| Crystal | System | Functional | Remark | Result |
|---|---|---|---|---|
| a-HfO2 (6.7 OH/nm²) | reaction [C6H5N]H* + Hf(NMe2)4 → [C6H5N]Hf(NMe2)3* + HNMe2 (Hf(NMe2)4 = tetrakis(dimethylamido)hafnium) at a full inhibitor layer of aniline (bound by aniline + OH* → C6H6N* + H2O; 4.2 per nm²), supercell area 1.19 nm², p_gas = 10 Pa | transition-state theory on r²SCAN+rVV10 | not checked against measurements; a higher saddle may lie on the way; an unconfirmed saddle; one patch of a glass that a learned potential made; with estimated vibrations | activation energy for reaction out of the adsorbed state from the Arrhenius equation at 250 °C 1.67 eV; log10 of the attempt frequency for reaction from the adsorbed state in s⁻¹ at 250 °C 9.0; log10(k/s⁻¹) from the adsorbed state at 250 °C -7.1; log10 of the reactive sticking probability at 250 °C -20.4 |
| amorphous Si3N4 with 4.3 NH2 and 4.3 NH per nm² | reaction N-H* + MoCl5 → N-MoCl4* + HCl at a full inhibitor layer of butanoic acid (bound by nPrCOOH + NH2* → C4H7O2* + NH3; 4.3 per nm²), 1.16 nm² cell, gas at 10 Pa | transition-state theory on optB88-vdW//r²SCAN+rVV10 | not checked against measurements; from a constrained structure, not a true saddle; its edge-sharing tetrahedra may be unusually reactive; its electronic state is in doubt; one patch of a glass that a learned potential made; the slab has a lower form; with estimated vibrations | activation energy for reaction out of the adsorbed state from the Arrhenius equation at 400 °C 1.89 eV; log10(k/s⁻¹) from the adsorbed state at 400 °C -3.5 |
| a-SiO2 (4.1 OH/nm²) | reaction [C4H7O2]* + MoCl5 → Cl* + [C4H7O2]MoCl4 at a full inhibitor layer of butanoic acid (bound by nPrCOOH + OH* → C4H7O2* + H2O; 3.4 per nm²), supercell area 1.45 nm², p_gas = 10 Pa | transition-state theory on HSE06-D3(BJ)//r²SCAN+rVV10 | not checked against measurements; an unconfirmed saddle; one patch of a glass that a learned potential made; the slab has a lower form; with estimated vibrations | activation energy for reaction out of the adsorbed state from the Arrhenius equation at 400 °C 2.11 eV; log10(k/s⁻¹) from the adsorbed state at 400 °C -2.6; log10(k_−1/s⁻¹) for the reverse step at 400 °C 0.1; log10 of the reactive sticking probability at 400 °C -10.7 |
| bare W(110) slab | reaction HfCl4 → HfCl4* (between the inhibitors) at a full inhibitor layer of butyl(dimethylamino)dimethylsilane (bound by SiMe2(nBu)(NMe2) → SiC8H20N* + ½ H2; 2.0 per nm²), less one molecule per cell,, supercell area 1.48 nm², p_gas = 10 Pa | transition-state theory on rev-vdW-DF2//r²SCAN+rVV10 | not checked against measurements; from a constrained structure, not a true saddle; the top may be a constrained point on the way into the layer; with estimated vibrations | activation energy for reaction out of the adsorbed state from the Arrhenius equation at 250 °C 0.18 eV; log10(k/s⁻¹) from the adsorbed state at 250 °C 10.4; log10(k_−1/s⁻¹) for the reverse step at 250 °C -7.5; log10 of the reactive sticking probability at 250 °C -2.3 |
| bare Ru(10-10) slab | reaction HfCl4 → HfCl3* + Cl*, supercell area 0.92 nm², p_gas = 10 Pa | transition-state theory on rev-vdW-DF2//r²SCAN+rVV10 | this method missed its lab check on sticking probabilities; its electronic state is in doubt; r2SCAN+rVV10's magnetism here may be an artefact | activation energy for reaction out of the adsorbed state from the Arrhenius equation at 250 °C 0.23 eV; log10(k/s⁻¹) from the adsorbed state at 250 °C 10.6; log10(k_−1/s⁻¹) for the reverse step at 250 °C 11.4; log10(forward TOF / s⁻¹) at 250 °C, without the back reaction 4.1 |
| bare TiN(100) slab | reaction Mo(cht)(CO)3 → Mo(cht)(CO)2* + CO* (Mo(cht)(CO)3 = tricarbonyl(cycloheptatriene)molybdenum) at a full inhibitor layer of butylphosphonic acid (bound by BuPO3H2 → PC4H10O3* + ½ H2; 5.6 per nm²), supercell area 1.78 nm², p_gas = 10 Pa | transition-state theory on r²SCAN+rVV10 | not checked against measurements; a surface atom is drawn up, over an unknown barrier; from a constrained structure, not a true saddle; its electronic state is in doubt; with estimated vibrations | activation energy for reaction out of the adsorbed state from the Arrhenius equation at 250 °C 8.78 eV; log10 of the attempt frequency for reaction from the adsorbed state in s⁻¹ at 250 °C 10.8; log10(k/s⁻¹) from the adsorbed state at 250 °C -73.8; log10 of the reactive sticking probability at 250 °C -88.7 |
| a-WO3 surface (4.1 OH nm⁻²) representing the native oxide of tungsten | reaction OH* + BuPO3H2 → O2P(OH)Bu* + H2O (BuPO3H2 = butylphosphonic acid), supercell area 1.46 nm², p_gas = 10 Pa | transition-state theory on ωB97M-V//r²SCAN+rVV10 | r2SCAN+rVV10 missed its lab check on sticking probabilities; an upper limit; from a constrained structure, not a true saddle; one patch of a glass that a learned potential made; with estimated vibrations | activation energy for reaction out of the adsorbed state from the Arrhenius equation at 250 °C 1.05 eV; log10(k/s⁻¹) from the adsorbed state at 250 °C 1.9; log10 of the reactive sticking probability at 250 °C -3.0 |
| amorphous Al2O3 with 7.2 OH per nm², carrying the product of Mo(cht)(CO)3 → Mo(cht)(CO)2* + CO | reaction Mo(cht)(CO)2* + H2 → Mo(cht)(CO)2(H2) (which leaves the surface), supercell area 1.11 nm², p_gas = 10 Pa | transition-state theory on r²SCAN+rVV10 | not checked against measurements; one patch of a glass that a learned potential made; the slab has a lower form | activation energy for reaction out of the adsorbed state from the Arrhenius equation at 250 °C 0.83 eV; log10 of the attempt frequency for reaction from the adsorbed state in s⁻¹ at 250 °C 11.9; log10(k/s⁻¹) from the adsorbed state at 250 °C 3.9; log10(k_−1/s⁻¹) for the reverse step at 250 °C 10.1; EA (Arrhenius) for volatile product desorption at 250 °C 0.98 eV; log10 of the frequency factor for desorption of the gaseous product in s⁻¹ at 250 °C 18.6 |
| bare Mo(110) slab | reaction SiPh(OMe)3 → C9H13O3Si* + H* (by C-H scission; SiPh(OMe)3 = trimethoxy(phenyl)silane), supercell area 1.12 nm², p_gas = 10 Pa | transition-state theory on rev-vdW-DF2//r²SCAN+rVV10 | this method missed its lab check on sticking probabilities; crowded by its periodic images; with estimated vibrations | activation energy for reaction out of the adsorbed state from the Arrhenius equation at 250 °C 0.73 eV; log10(k/s⁻¹) from the adsorbed state at 250 °C 5.2; log10(k_−1/s⁻¹) for the reverse step at 250 °C 0.2; log10 of the reactive sticking probability at 250 °C 0.0 |